PBEsol predicts that randomly placed Rh atoms on Ru sites in Ru (space group P63/mmc) (25.0 per 100 lattice sites) has an rms displacement u_rms of atoms from their lattice sites of 0.02 Å and an ε₁,max over all cells, relative to the perfect crystal at equal volume, ±2 points of 0.2 %.
PBE0-D3(BJ)//ωB97X-D3(BJ) gives the gas-phase ion-pair formation e⁻ + CoCp(CO)(py) → CoCp(CO)⁻ + pyridine⁺ + e⁻ (py: pyridine) (remark: not checked against measurements; a ground state's spin is unsure) a thermodynamic threshold (T = 0 K) of 8.76 eV.
r2SCAN on HSE06 geometries predicts that the Mg_Hf–S_O complex in monoclinic HfO₂ (space group P2₁/c) (q = +1, S = 1/2, 3-fold coordinated O site with a mean Hf–O distance of 2.08 Å, approximate C1 symmetry) (remark: this charge is never the stable one) has a total spin population on the Hf atoms of 0.03 electrons, a total spin population on the Mg atoms of 0.00 electrons, a total spin population on the O atoms of 0.40 electrons and a total spin population on the S atoms of 0.58 electrons.
LDA on r2SCAN+rVV10 geometries predicts that a freestanding (100)-oriented tetragonal Hf₀.₅Zr₀.₅O₂ (P42/nmc) thin film with a thickness of 8 cation layers (hkl relative to a 3.6 Å × 3.6 Å × 5.2 Å cell, alternating Hf and Zr cation planes, each surface covered with 3 NH₃ per 37 Å² cell) (remark: not checked against measurements) has a surface energy σ (mean of both faces, relative to the crystal and free NH3 at 0 K) of 0.03 J m⁻², an E − E_ref (ref.: bulk monoclinic P21/c with isolated NH₃ at 0 K) of 92.6 meV per cation and an E(parent bulk) − E(monoclinic P21/c bulk) of 84.5 meV per cation.
r2SCAN predicts that an In atom (bonded to 6 O; to 5 O without the defect; 3.12 Å from the defect) at an O vacancy holding two H (charge +2; as one H on metal and a hydroxyl; the missing O was bonded to 4 In; nearest metals In at 2.1 Å, In at 2.5 Å, In at 2.6 Å, In at 3.1 Å and In at 3.7 Å) in a-In–Ga–Zn–O with cation ratio In:Ga:Zn = 3:1:1 (remark: such values missed their lab check, which had only other elements; a learned potential made the glass) has a ¹¹⁵In NMR quadrupolar coupling parameter C_Q of -271 MHz and an electric field gradient asymmetry parameter of 0.56.
RPBE//rev-vdW-DF2 predicts that the reaction Co(iPr-amd)* → Co(CH3CH(CH3)NC(CH2)NCH(CH3)CH3)* + H* on Co/Si-terminated CoSi2(110) (iPr-amd: N,N'-diisopropylacetamidinate) (remark: a much lower path may exist) has an activation barrier relative to the adsorbed reactant of 1.98 eV.
LC-ωPBE-D3(BJ)/SMD//B3LYP-D4 predicts that the breaking of the Si-N bond of the SiN_x model cluster Si(NH₂)₂(OH)-NH₂ by the H₃PO₄/H₃O⁺ pair in water (3 extra explicit H2O, [preassociated etchant] = 1 M, associative mechanism) (remark: this method missed its lab check) has a Gibbs free energy change from the separated reactants to the fourth intermediate (an adduct) at 25 °C of -152.8 kJ mol⁻¹, a Gibbs free energy of the fifth transition state (Si–N bond cleavage) relative to the separated reactants at 25 °C of -104.7 kJ mol⁻¹ and a G(product complex) − G(separated reactants) at 25 °C of -186.3 kJ mol⁻¹.
rev-vdW-DF2 gives AlH3(N(CH3)3) adsorbed on Al/Ni-terminated NiAl(110) precovered with 2.4 dmap per nm² (1.64 nm² cell, dmap: 1-dimethylamino-2-propoxide) (remark: the layer has a lower arrangement that the search missed) a shortest adsorbate-to-substrate Al–Ni bond distance of 2.35 Å, a shortest bond from adsorbate Al to surface Al of 2.60 Å, a shortest adsorbate-to-substrate H–Ni bond distance of 1.53 Å, a shortest adsorbate-to-substrate H–Al bond distance of 1.82 Å, an Al–N bond distance in the adsorbate of 2.00 Å and a C–N bond distance in the adsorbate of 1.49 Å.
harmonic transition-state theory on r2SCAN+rVV10//rev-vdW-DF2 gives chlorine-assisted abstraction H₂O* + Cl* → HCl* + OH* on Ir(111) precovered with 7.8 Cl per nm² (supercell area of 1.03 nm²) (remark: the same calculation in rev-vdW-DF2 missed its lab check on clean surfaces' barriers; the layer rearranges into a higher form than its reference, and a lower one may exist; the barrier may be too high, as the path starts above the reactants' lowest state; the search may have missed a lower arrangement of the layer) a log10 of the site-normalized forward rate constant in s⁻¹ at unit coverages, 200 °C of -0.7, a log10 of the site-normalized forward rate constant in s⁻¹ at unit coverages, 300 °C of 1.8, a log10 of the site-normalized forward rate constant in s⁻¹ at unit coverages, 400 °C of 3.6 and a log10 of the reverse rate constant in s⁻¹ at 300 °C, per site at unit coverages of 10.9.
HSE06-D3(BJ)//r2SCAN+rVV10 predicts that the etch step (*O)3SiF + HF(g) → (*O)2SiF2 + *OH (HF breaking the Si-O back bond, with a neighbouring group of the surface as the proton's relay) on a-SiO₂ (1.4 free OH nm⁻²) (Si site with initial bond lengths Si-F 1.58 Å and Si-O 1.63, 1.63, 1.65 Å, breaking the 1.63 Å bond, 1.45 nm² cell) (remark: not checked against measurements; one patch of a glass that a learned potential made; one site of one small amorphous model; the surface is metastable, as it has a lower form) has a pre-reaction adsorption energy (negative = favorable) of -0.57 eV and a net energy change from non-interacting reactants to product at the preferred site among those tested of -2.04 eV.
ωB97M-V/SMD//B3LYP-D4 gives the first transition state in the wet etching of SiO₂ by F⁻(aq), modeled as Si-O bond breaking in the Si(OSiH₃)(OH)₂-OSiH₃ cluster (no further explicit waters, etchant at 1 mol/L, associative path; at this point: Si-F forms) a Si-O Wiberg bond order (bond to the leaving group) of 0.70, an IAO charge on the central Si atom of 1.92 e, an IAO charge on the leaving O of -1.02 e and a WBI of the forming Si–F bond of 0.15.
r2SCAN+rVV10//rev-vdW-DF2 gives MoBr₄ adsorbed on NH-precovered Mo(110) with 10.7 NH per nm² (supercell area of 1.12 nm²) (remark: the same calculation in rev-vdW-DF2 missed its lab check on clean surfaces; an adsorbed state may be short-lived; it may split as it lands; the clean surface was searched harder than the layer) a ΔE_ads relative to the clean surface (positive = weaker adsorption) of 3.48 eV.
LAK on r2SCAN geometries predicts that a Zn atom (bonded to 4 O; 3.10 Å from the defect) at an O vacancy (charge +2; the missing O was bonded to 1 In, 1 Ga and 2 Zn; nearest metals Zn at 1.9 Å, Zn at 2.2 Å, Ga at 2.4 Å, In at 2.6 Å and Zn at 3.1 Å) in a-In–Ga–Zn–O with cation ratio In:Ga:Zn = 5:1:6 (remark: such values missed their lab check; a learned potential made the glass) has a ⁶⁷Zn quadrupole coupling constant (C_Q) of 15.7 MHz.
rev-vdW-DF2//r2SCAN+rVV10 gives the etch step CH3F(g) → CH3 (on 2 Ni) + F (on 2 Ni) (CH3F breaking its C-F bond) on bare Ni(100) (0.96 nm² cell) (remark: not checked against measurements) a pre-reaction adsorption energy, negative for a bound state of -0.19 eV and a reaction energy from the separated reactants to the product of -1.24 eV.
r2SCAN+rVV10 gives initially bare Si(100), with buckled dimers (p(2×2)), after adsorbing 13.5 N per nm² (1.18 nm² cell) (remark: a rebuilt layer, which a real surface needn't reach; this method missed its lab check on level shifts) a vacuum-level shift ΔE_vac from the unmodified surface, with the slab-interior potential as reference of -0.35 eV.
r2SCAN+rVV10 gives one W adatom on strained Ta(110) (εxx = εyy = +3%) (remark: not checked against measurements; the program warned about an electronic state) a lowest-barrier direction's hop activation energy of 0.939 eV.
LDA gives rocksalt CaO with 1 Ca replaced by Be in a supercell of 16 formula units (no external stress) (remark: not checked against measurements) an energy with respect to 0.937 rock-salt CaO + 0.063 wurtzite BeO of 123.2 meV per formula unit.
optB86b-vdW gives a bilayer of ZrSSe (S-Zr-Se from the bottom) in AbC BcA stacking (stacking order: bottom → top, anions: uppercase) (remark: not checked against measurements) a change in electrostatic potential from the bottom vacuum to the top vacuum of -98.9 mV, a rigid-layer shear mode frequency of 10.8 cm-1 and a rigid-layer breathing mode frequency of 33.4 cm-1.
LAK on r2SCAN geometries predicts that an O atom (bonded to 1 In and 3 Zn; 3.48 Å from the defect) at interstitial H (charge +1; as a hydroxyl; nearest metals Zn at 2.2 Å, Zn at 2.4 Å, Zn at 2.4 Å, Zn at 2.5 Å and Zn at 3.2 Å) in amorphous In-Ga-Zn oxide (In:Ga:Zn = 2:1:3) (remark: such values missed their lab check; a learned potential made the glass; includes a lasting rearrangement of the glass) has a C_Q(¹⁷O) of -3.14 MHz.
r2SCAN+rVV10 predicts that the reaction SiHCl2* → SiCl2* + H* (decomposition of an adsorbed fragment; the group's H moves to a surface Ge atom that is bonded to its site, and its Si atom bonds to a surface Ge atom that is bonded to its site) at neighbouring atoms of two dimers in one row (Ge-SiHCl2 and Ge-H) on clean Ge(001)-(2×1) apart from the reaction site (2.56 nm² supercell) (remark: the reference surface relaxed to a lower form) has a R(H-Ge) in the transition-state geometry, new bond of 1.60 Å, a R(Si-Ge) in the transition-state geometry, new bond of 2.55 Å, a transition-state interatomic distance of the Si–H bond broken in the reaction of 2.19 Å and a νi(TS), lower bound of 238 cm-1.
rev-vdW-DF2 with HSE06 band edges gives Cl_P in cubic GaAl₃P₄ (space group P-43m) (atomically ordered alloy, each species in equilibrium with its pure elemental phase) (remark: not checked against measurements) a formation energy (EF = Eg/2) of 0.64 eV and a thermodynamically stable charge state at EF = E_VBM + Eg/2 of 2 e.
r2SCAN+rVV10//rev-vdW-DF2 predicts that the reaction CHCHCHCC* → C2H2* + CHCC* on Hf/N-terminated HfN(100) (remark: the same calculation in rev-vdW-DF2 missed its lab check) has an activation barrier relative to the adsorbed reactant of 1.03 eV.
rev-vdW-DF2 predicts that CHCHCCC adsorbate on Al/Cu-terminated η2-CuAl(001) slab (axes b < c < a) (remark: this method missed its lab check) has a formation energy (reference species: CH₄(g), H₂(g)) of 7.56 eV.
DD-PBE0 on HSE06 geometries predicts that the Be_Al–Ti_Al complex in wurtzite AlN (charge -1, spin 1/2, about Cs symmetry, nucleus: Al with 4 N at 1.88 to 1.90 Å, 2.94 Å from the atom with the most spin, mean of 2 alike) (remark: the isotropic part lacks core polarization) has an isotropic ²⁷Al HFCC of 14.1 MHz and an axial part b of the aluminum-27 hyperfine interaction (A∥ = A_iso + 2b) of 0.61 MHz.
a mean-field microkinetic model on optB88-vdW//rev-vdW-DF2 (worse than guessing on published processes) gives Pt thermal ALD on Pt(111) with Pt(CH₃)₂(CO)₂ as the precursor and O₃ as the co-reactant (doses: 10 Pa for 2 s then 100 Pa for 10 s, with 5 s purges) (remark: this model missed its lab check; the model has no sink for the precursor's carbon, so any that stays limits growth; saturation is unsure, as dense layers rebuild the surface) a lowest deposition temperature within the ALD window, scanned from 50 to 400 °C of 50 °C.
HSE06-D3(BJ)//r2SCAN+rVV10 predicts that the reaction Ga(CH3)3(g) → Ga(CH3)2* + CH3* (dissociative adsorption; Ga(CH3)2 goes to the Sb atom and CH3 to the Al atom) at two bonded surface atoms (bare Al and bare Sb) on bare AlSb(110) surface (1.61 nm² supercell) (remark: not checked against measurements) has a reaction energy relative to the separated reactants of -1.79 eV.
r2SCAN+rVV10 gives the reaction NH3(g) → NH2* + H* (dissociative adsorption) at the two atoms of one dimer (bare As and bare As) on clean GaAs(001)-c(4×4)β surface (dimer at the centre of its block, simulation cell of 1.28 nm²) (remark: this method missed its lab check on barriers) a surface reaction barrier from the adsorbed reactant, E_act of 2.35 eV and an ETS − E(separated reactants) of 2.05 eV.
PBEsol on r2SCAN geometries gives Ge migration by the vacancy mechanism in ZrC (space group Fm-3m) (on C's site, paired with a vacancy of C) (remark: not checked against measurements; activation energies built on it missed their lab check) a migration energy for three-dimensional diffusion of 2.98 eV and an energy of the highest solute–vacancy exchange transition state above the lowest-energy solute–vacancy pair of 2.93 eV.
PBEsol ΔSCF on r2SCAN+rVV10 geometries predicts that a Hf atom (bonded to 4 N, and to O of the surface) of intact adsorbed Hf(NEtMe)4 on bare (111) slab of bixbyite-phase In₂O₃ (coverage 0.56 × 10¹⁴ cm⁻²) (remark: its lab check passed, but had no case like this; its calibration, in a metal, may not carry over; less sure for a transition metal in a compound) has an EB(Hf 4f7/2) (adsorbate-free surface E_vac = 0, calibrated to one experimental line) of 20.60 eV.
PBE0-D3(BJ) on r2SCAN+rVV10 geometries gives the reaction C=C + NH3 → C(NH2)-CH of one molecule with one C=C bond in hydrogenated amorphous carbon (a-C:H) with 36% H (modelled as C96H54) (at one 1.35 Å bond picked for a low transition state and for a low product, with the attacked C bonded to 1 H and 2 C, and the double bond's other C to 1 H and 2 C at angles of 118° and 126° to the bond) (remark: the glass is a bond-switching model) a calculated zone-centre energy gap of the cell prior to the molecule's arrival of 3.52 eV, a calculated Γ-point electronic gap of the cell in the initial state (molecule in place, not yet reacted) of 3.50 eV, a calculated zone-centre energy gap of the cell at the reaction's saddle point of 2.81 eV and a calculated zone-centre energy gap of the cell at the product geometry of 3.50 eV.
r2SCAN+rVV10 predicts that polar orthorhombic HfO₂ (space group 29) with cation-site Sr at 6.25% and compensating O vacancies on 3.12% of the O sublattice ((001)-oriented film at -2% epitaxial strain, biaxial, one Hf₃₀Sr₂O₆₂ special quasirandom structure, uniform switching through the t-phase) (remark: the tetragonal structure is distorted) has a volume per cation at the transition state of 32.78 Å^3 and a calculated band gap Eg (at the transition state) of 4.16 eV.
binary-encounter-Bethe (BEB) theory on G0W0 levels//ωB97X-D3(BJ) gives gaseous SnOI (name: iodooxotin) (remark: not checked against measurements) an E(σ_max) for electron-impact ionization of 58 eV.